Calculated properties

In2Ir (space group Fm-3m); PET-OMAD-S (machine-learned potential); cell volume per atom 21 Å3/atom
PtMo (space group P4/mmm); vdW-DF2; cell volume per atom 17 Å3/atom
SbH (space group P21/m); LDA+SOC; cell volume per atom 19 Å3/atom
Sc2Co3Ir (space group R-3m); MACE-MPA-0 (machine-learned potential); cell volume per atom 14 Å3/atom